First-principles data

We ran r²SCAN+rVV10 on a full inhibitor layer of 1,2,4-triazole (bound by triazole + NH2* → C2H2N3* + NH3) on amorphous Si3N4 film surface with NH2 and NH site densities of 4.3 and 4.3 nm⁻², respectively (surface cell area 1.16 nm², 3.4 molecules nm⁻²) (remark: this method missed its lab check on layers' densities and losses; one patch of a glass that a learned potential made; the slab has a lower form; this layer may not form) and found that its layer-averaged reaction energy per molecule is -0.24 eV and its energy change on re-adsorption of the most loosely bound inhibitor molecule is 0.01 eV.